DFT results

Crystal & Case & Theory & Remark & Anharmonic wavenumber (Morse estimate) [cm-1] \\
\hline
hydroxylated α-cristobalite SiO₂(101) (single silanols, 4.9 OH/nm²) & band of the O-H stretch of hydrogen-bonded OH bonded to Si (the highest in wavenumber of 3 such; one mode per cell) at the reacting site after the step O-SiMe3* + Sn(NMe2)4 → O-Sn(NMe2)3* + SiMe3(NMe2) (earlier: SiMe3(NMe2) binds at O-H and loses NMe2 as HNMe2), supercell cross-section 1.6 nm² & r2SCAN+rVV10 & such values missed their lab check in r2SCAN+rVV10; the product may have lower forms; rough for a hydrogen-bonded group & 3387 \\